Computed values

Within PBEsol, TaTi3Si4 in Pmmm, No. 47 ((100) in-plane biaxial strain of +1%) is found to have a density of states N(E) averaged over approximately E_F ± 0.2 eV of 0.592 states/eV per atom, a strain energy of 2.097 meV/atom and an avg. in-plane stress (+ = tension) of 2.237 GPa.